RPBE//rev-vdW-DF2 run on NH2NH* → NH2* + NH* on Rh(111) finished: activation barrier from the adsorbed reactant = 0.70 eV
rev-vdW-DF2 run on Si(100)-(2×1):H,OH (one of each per dimer, OH at the same end of every dimer in a row), band of the Mo-O stretch of O bonded to Mo and Si (mixed with the Si-O stretch of O bonded to Mo and Si; motion of the slab's own bonds; one mode per cell) at the reacting site after the step O-H* + MoO2Cl2 → O-MoO2Cl* + HCl, lateral cell size 1.2 nm² (remark: the product may have lower forms) finished: harmonic wavenumber = 529 cm-1
PBEsol + Landauer transport run on Ni impurity at the fcc Cu Σ9 (221)[1-10] symmetric tilt GB, substitutional at Cu site, 5.21 solute atoms/nm² (remark: the same calculation in r2SCAN missed its lab check on pure metals' clean boundaries; the solute hardly binds there; the solute's site lies off the boundary plane; may not be converged) finished: specific resistance added to the clean boundary's = 0.065 fΩ m², specific resistance = 0.312 fΩ m², mean electron reflection probability = 26.2 %, Landauer conductance per area = 0.8409 ×10¹⁵ S/m²
ωB97M-V//ωB97X-D3(BJ) run on gaseous GeF3I, name: trifluoroiodogermane (remark: not checked against measurements; probably a little low, as the bonds to iodine come out too short) finished: vertical electron affinity = 0.65 eV, anion vertical detachment energy = 3.57 eV
HSE06 hybrid DFT run on zircon-type HfSiO4, V_Si center, charge 0, spin 1, about C1 symmetry, nucleus: O with 1 Si at 1.64 Å and 2 Hf at 2.14 to 2.24 Å, 2.67 Å from the atom with the most spin (remark: a lower, rearranged state exists; the state is in doubt) finished: principal ¹⁷O hyperfine value (smallest in size) = -0.67 MHz, principal ¹⁷O hyperfine value (middle in size) = -0.70 MHz, principal ¹⁷O hyperfine value (largest in size) = -5.99 MHz, core-polarization part of the isotropic ¹⁷O hyperfine coupling = 1.19 MHz
r²SCAN + T-matrix and Boltzmann transport run on c-BN, Ru_B center, charge state +1, free-carrier scattering neglected, defect concentration 1 × 10²⁰ cm⁻³ (remark: this method missed its lab check on dopants that give free carriers) finished: lattice thermal conductivity at 300 K (with only the defect's mass change) = 336 W/(m K)
RPBE//rev-vdW-DF2 run on the reaction N2H4* → NH2NH* + H* on Mo(110) precovered with 12.5 NH per nm², 1.12 nm² cell (remark: not checked against measurements) finished: reaction energy (each species adsorbed separately) = -0.32 eV
r2SCAN meta-GGA run on 4H-SiC (#186), Ag_Si center, Si(h) site, total magnetization 2 μ_B (q = +1) and 3 μ_B (q = 0) (remark: such values missed their lab check) finished: relaxation energy (charge +1, from the geometry of charge 0) = 0.15 eV, Huang Rhys factor (charge +1, from the geometry of charge 0) = 1.8, effective phonon energy (charge +1, along the +1/0 configuration coordinate) = 53 meV, relaxation energy (charge 0, from the geometry of charge +1) = 0.17 eV, Huang Rhys factor (charge 0, from the geometry of charge +1) = 2.2, effective phonon energy (charge 0, along the +1/0 configuration coordinate) = 58 meV
r2SCAN meta-GGA run on monoclinic P21/c ZrO2 with 18.8% cation-site Nd doping and 4.69% of O sites vacant for charge compensation, stress-free, Zr26Nd6O61 SQS supercell, one configuration finished: mean static permittivity (at fixed strain) = 21.1, lowest principal static permittivity (at fixed strain) = 18.5, middle principal static permittivity (at fixed strain) = 21.5, highest principal static permittivity (at fixed strain) = 23.4
RPBE//rev-vdW-DF2 run on the reaction SiHCl* → SiH* + Cl* on Ru(0001) (remark: the barrier may be far too high, as the path may not begin at the reactant's lowest pose) finished: activation barrier from the adsorbed reactant = 0.54 eV
HSE06+rVV10 on r²SCAN+rVV10 geometries run on single Cu atom on free-standing graphene with a mono-H-terminated divacancy (4 rim atoms, one H each) (remark: the same calculation in r2SCAN+rVV10 missed its lab check) finished: binding energy (at its deepest site, against the free atom, positive if bound) = 0.63 eV, energy relative to the free atom (at the transition state for passing through) = 0.59 eV, energy relative to an adatom on the pristine sheet (at its deepest site) = -0.37 eV, energy relative to an adatom on the pristine sheet (at the transition state for passing through) = 0.85 eV
transition-state theory on rev-vdW-DF2//r²SCAN+rVV10 run on amorphous HfO2 with 6.7 OH per nm², 2,2,6,6-tetramethyl-3,5-heptanedione (enol) adsorbed, 2.39 nm² cell, gas at 10 Pa (remark: not checked against measurements; one patch of a glass that a learned potential made) finished: log10 of the equilibrium fractional coverage by the intact molecule, ignoring reactions (250 °C) = -2.4